{"formula": "Al2 As5 B2 Ga1", "sg": "R3m, #160", "xc": "DFT (PBEsol)", "remark": "without LO-TO splitting", "highest-frequency Γ mode without LO–TO splitting [1/cm]": 631}
{"formula": "Au2 K1 P1 Se4", "sg": "I222, #23", "xc": "r2SCAN meta-GGA", "remark": "without LO-TO splitting", "highest-frequency Γ mode without LO–TO splitting [1/cm]": 416}
{"formula": "Fe1 La1 Sb2", "sg": "P4/nmm, #129", "xc": "PET-OMat-S (machine-learned potential)", "remark": "not the ground state; without LO-TO splitting", "highest-frequency Γ mode without LO–TO splitting [1/cm]": 240}
{"formula": "MoPt4", "sg": "I4/m", "case": "+1% biaxial strain in the (001) plane, other dimensions held", "xc": "r2SCAN meta-GGA", "remark": "without LO-TO splitting", "highest-frequency Γ mode without LO–TO splitting [1/cm]": 162}